DFT results

We ran r2SCAN on the (101) Al6PdCa surface (space group P4/mmm) and found that its work function is 3.72 eV. When CaP2O6N2H6 (space group P2_1/c) is calculated with HSE06, the calculated band gap is 7.43 eV. We ran r2SCAN on Tl2CuVSe4 (space group Fddd) and found that its electronic permittivity by r2SCAN is 8.76. We ran r2SCAN on the (0001) surface of Li2Ba2AgAsTe2 (space group P63/mmc) and found that its surface energy is 0.26 J/m2. When Rh5AgSn2 (space group P4/mmm) is calculated with r2SCAN, the formation energy is -0.21 eV/atom. We ran HSE06 on AuCu3S2 (space group R-3m) and found that its calculated least direct gap is 2.79 eV, its calculated band gap with spin-orbit coupling is 2.58 eV, its density is 5.79 g/cm³ and its energy above competing phases is 12 meV/atom. We ran r²SCAN+rVV10 on Ga5NaS8 (space group P-4) and found that its shear modulus is 21 GPa and its Young's modulus is 54 GPa. We ran r²SCAN+rVV10 on ZnHg3F4 (space group P2_1/c) and found that its density is 9.62 g/cm³, its energy above competing phases is 28 meV/atom and its cohesive energy is 2.58 eV/atom. When AgIn5Hf2B8O24 (space group R-3) is calculated with DD-r²SCANH with spin-orbit coupling, the excess of the least direct gap over the band gap by DD-r2SCANH is 0.06 eV. We ran r²SCAN+rVV10 on chalcopyrite-type BeSiP2 and found that its formation energy is -0.45 eV/atom. We ran r2SCAN on Pd7Ca (space group P6_3/mmc) and found that its volume is 15.8 Å³/atom. We ran r2SCAN on orthorhombic NiGe (space group Pnma) and found that its formation energy is -0.27 eV/atom.